Calculated properties

F-43m CuBr(110) on I-42d MgSiAs2(110) / HSE06 (remark: this method missed its lab check) / barrier height for holes going from CuBr to MgSiAs2 0.52 eV / barrier height for electrons going from MgSiAs2 to CuBr 0.95 eV
PtSi/Si(110) metal-semiconductor junction, with Y segregated at the interface / r2SCAN / interfacial energy σ 0.21 J/m^2
film of P-3m1 HfS2(0001) on P6_3mc CdBr2(0001) [4H polytype] / r2SCAN+rVV10 with HSE06 band edges / barrier height for holes going from HfS2 to CdBr2 1.31 eV / barrier height for electrons going from CdBr2 to HfS2 -0.73 eV
Ir(111) on a MgSiN2(010) substrate / r2SCAN+rVV10 (remark: this method failed its lab check) / work of separation 2.08 J/m^2 / adhesion work (no more than twice the surface energy of the metal) 2.08 J/m^2 / equilibrium contact angle 106 °
interface between a-Ga2Ti2O7 and MoSe2 monolayer / dielectric-dependent PBE0 (remark: a learned potential made the glass; this method failed its lab check) / computed insulator band gap 5.362 eV
interface between a-Y0.6Zr0.4O1.7 and GaN / r2SCAN with hybrid band edges (remark: a learned potential made the glass; this method failed a lab check: barrier for electrons) / conduction band offset (CBO, Y0.6Zr0.4O1.7 relative to GaN) 1.606 eV
P-6m2 TaN(11-20) on a Pnma BaCO3(100) substrate / r2SCAN+rVV10 with HSE06 band edges (remark: this method failed a lab check: a barrier's change between two metals on one substrate) / n-type barrier height 1.95 eV / p-type barrier height 4.32 eV
Pb(001) on Mg2SiO4(100) (olivine structure) / r2SCAN+rVV10 with HSE06 band edges / n-type barrier height 3.56 eV
P6/mmm TaB2(10-11)/Fm-3m MgO(100) interface / r2SCAN+rVV10 / closest atomic contact across the interface 2.40 angstrom / interface dipole potential 1.75 eV
Fm-3m GeTe(100) on P42/mnm TiO2(100) / r2SCAN+rVV10 with HSE06 band edges / barrier height for holes going from GeTe to TiO2 3.14 eV / barrier height for electrons going from TiO2 to GeTe 0.05 eV
VPt/AlAs(001) metal-semiconductor junction / r2SCAN with HSE06 band edges (remark: this method failed its lab check) / n-type barrier height 0.83 eV / p-type barrier height 1.16 eV
Pt3Sn(111) on V2O5(001) (shcherbinaite structure) / r2SCAN+rVV10 / interfacial separation 1.92 angstrom
a-ZrO2–largely disordered SrZr interface, with 4.5 interfacial O atoms per nm² / r2SCAN with HSE06 band edges (remark: a learned potential made the glass; doubtful) / p-type barrier height 4.46 eV
AlxGa1−xN (x = 0.625)/AlN interface on AlN(10−10) / HSE06+SOC / barrier height for electrons going from Al0.625Ga0.375N to AlN 0.550 eV / computed band gap E_g of Al0.625Ga0.375N 4.707 eV / computed band gap E_g of AlN 5.635 eV
P6/mmm VB2(10-12)/P6_3/mmc C(0001) interface / r2SCAN+rVV10 / work of separation 1.14 J/m^2 / closest atomic contact across the interface 2.25 angstrom / junction contact potential -0.48 eV
Ima2 Ca2Al2O5(010)/Pca2_1 HfO2(110) interface / r2SCAN+rVV10 / work of separation 2.36 J/m^2 / closest atomic contact across the interface 1.80 angstrom / interface dipole potential 0.57 eV